DFT results

stannite-type CZGSe, antimony substituting for germanium (Sb_Ge), substituted fraction x = 1/4 | r2SCAN+SOC | substitutional energy: 1.03 eV
Se4 V5 (I4/m), silver substituting for vanadium (Ag_V) (12-fold site), substituted fraction x = 1/15 | BEEF-vdW (remark: doubtful: it includes the strain energy of another functional's geometry) | substitutional energy: 2.65 eV